Simulation summary

According to r2SCAN, a Si dangling bond (backed by two O and one Si) near the interface of SiO2 on Si(001) (model 2) (0.9 Å into the amorphous SiO2 from interface 1, total charge +1, reaction: Si-H → bare Si + H on a nearby anion) (remark: one path at one site in one model; the same calculation in HSE06 missed its lab check) has a transition-state energy relative to the neutral passivated site and a hole at the Si valence-band maximum of 2.66 eV and a ΔE_FS vs. neutral passivated site and a hole at the Si valence band maximum of 2.58 eV.